{"compound": "monoclinic HfO2(-111), starting from the bare surface, with 2 F put in place of O at 3.1 per nm²", "system": "recoil ejection of Hf from the surface, kick along the outward normal to the Hf atom, which has 4 Hf-O and 3 Hf-F bonds to the surface and lies 1.78 Å below the highest atom, 1.31 nm² cell at 0 K", "method": "r²SCAN", "⟨d(Hf-O)⟩ to the surface before the kick [Å]": 2.08, "⟨d(Hf-F)⟩ to the surface before the kick [Å]": 2.22, "QTAIM charge of the kicked Hf atom prior to the kick [e]": 2.70, "mean partial charge from Bader analysis on the fluorine attached to it before momentum transfer [e]": -0.76, "mean partial charge from Bader analysis on the oxygen attached to it before momentum transfer [e]": -1.29}